r2SCAN run on trigonal Na8Ga26N25 [P3m1, trigonal], wavelength: 1064, thickness: 10 finished: lowest of the three principal plasma energies = 0.00 eV, principal plasma energy ratio ħω_p,mid/ħω_p,max = 1, energy width ΔE of the transparent range above the lowest plasmon resonance = 1.01 eV, reflectance (1064 nm) = 60 %, localized surface plasmon resonance quality factor −ε1/ε2 at 1064 nm = 0.35, color coordinate L* = 28
PBEsol run on cubic LiIrSn2 [Fm-3m, cubic], wavelength: 633, thickness: 10 finished: lowest of the three principal plasma energies = 5.08 eV, reflectance (633 nm) = 44 %, localized surface plasmon resonance quality factor −ε1/ε2 at 633 nm = 0.00, color coordinate L* = 75, a* = -3, CIELAB b* = -4
r2SCAN run on cubic yttrium dodecaboride (YB12) [Fm-3m, cubic], wavelength: 633, thickness: 10 finished: lowest of the three principal plasma energies = 5.36 eV, energy width ΔE of the transparent range above the lowest plasmon resonance = 0.00 eV, reflectance (633 nm) = 29 %, localized surface plasmon resonance quality factor −ε1/ε2 at 633 nm = 0.00, color coordinate L* = 64, a* = -2
PBEsol run on tetragonal BaPd2Sn2 [P4/nmm, tetragonal], wavelength: 532, thickness: 10 finished: lowest of the three principal plasma energies = 3.08 eV, reflectance (532 nm) = 58 %, localized surface plasmon resonance quality factor −ε1/ε2 at 532 nm = 0.86, color coordinate L* = 82, a* = -1, CIELAB b* = 24
r2SCAN+rVV10 run on hexagonal RbYI3 [P63/mmc, hexagonal] finished: lowest of the three principal plasma energies = 0.98 eV, solar absorptivity of a planar surface = 81 %
r2SCAN+rVV10 run on trigonal InTa2S4 [P3m1, trigonal], wavelength: 633, thickness: 10 finished: lowest of the three principal plasma energies = 1.96 eV, reflectance (633 nm) = 45 %, localized surface plasmon resonance quality factor −ε1/ε2 at 633 nm = 0.05, color coordinate L* = 65, a* = 7, CIELAB b* = 11
r2SCAN+rVV10 run on Cs2Cu3Se3 [Cm] finished: lowest of the three principal plasma energies = 0.30 eV, solar absorptivity of a planar surface = 76 %, localized surface plasmon resonance quality factor −ε1/ε2 at 633 nm = 0.00, reflectance (633 nm) = 17 %
r2SCAN run on 1H-CaAlSi finished: lowest of the three principal plasma energies = 3.56 eV, solar absorptivity of a planar surface = 55 %, localized surface plasmon resonance quality factor −ε1/ε2 at 532 nm = 0.00, reflectance (532 nm) = 43 %, daylight transmittance at a film thickness of 10 nm = 43 %, ΔR between polarizations at 532 nm = 4 points
PBEsol run on orthorhombic BaPd2Al5 [Immm, orthorhombic], wavelength: 633, thickness: 10 finished: lowest of the three principal plasma energies = 3.90 eV, principal plasma energy ratio ħω_p,mid/ħω_p,max = 0.85, reflectance (633 nm) = 57 %, localized surface plasmon resonance quality factor −ε1/ε2 at 633 nm = 0.14, color coordinate L* = 81, a* = -2
r2SCAN run on monoclinic tantalum trisulfide (TaS3) [P21/m, monoclinic] finished: lowest of the three principal plasma energies = 1.29 eV, solar absorptivity of a planar surface = 55 %, localized surface plasmon resonance quality factor −ε1/ε2 at 633 nm = 0.00, reflectance (633 nm) = 44 %, daylight transmittance at a film thickness of 10 nm = 58 %
PBE run on MgZn2-type YRu2, wavelength: 250, thickness: 10 finished: lowest of the three principal plasma energies = 3.58 eV, reflectance (250 nm) = 53 %, localized surface plasmon resonance quality factor −ε1/ε2 at 250 nm = 0.55, color coordinate L* = 84, a* = 2, CIELAB b* = 2
PBE run on cubic YTe7 [Pm-3m, cubic], wavelength: 532, thickness: 10 finished: lowest of the three principal plasma energies = 8.45 eV, reflectance (532 nm) = 89 %, localized surface plasmon resonance quality factor −ε1/ε2 at 532 nm = 4.54, color coordinate L* = 96, a* = -4, CIELAB b* = 16
PBE run on LiPd2Ga2 [P-3m1], wavelength: 633, thickness: 10 finished: lowest of the three principal plasma energies = 6.23 eV, reflectance (633 nm) = 65 %, localized surface plasmon resonance quality factor −ε1/ε2 at 633 nm = 0.85, color coordinate L* = 78, a* = 8, CIELAB b* = 5
r2SCAN+rVV10 run on NaBr2 [I4/mmm] finished: lowest of the three principal plasma energies = 0.22 eV, solar absorptivity of a planar surface = 63 %, localized surface plasmon resonance quality factor −ε1/ε2 at 633 nm = 10.17, reflectance (633 nm) = 37 %, visible light transmittance of a 10 nm thick film = 96 %
PBEsol run on tetragonal LiCu2Si2 [I4/mmm, tetragonal], wavelength: 800, thickness: 10 finished: lowest of the three principal plasma energies = 5.79 eV, principal plasma energy ratio ħω_p,mid/ħω_p,max = 1, reflectance (800 nm) = 72 %, localized surface plasmon resonance quality factor −ε1/ε2 at 800 nm = 0.99, color coordinate L* = 80, a* = 4
PBEsol run on CaCo2Ge2 [I4/mmm], wavelength: 633, thickness: 10 finished: lowest of the three principal plasma energies = 3.32 eV, reflectance (633 nm) = 39 %, localized surface plasmon resonance quality factor −ε1/ε2 at 633 nm = 0.00, color coordinate L* = 71, a* = -3, CIELAB b* = -7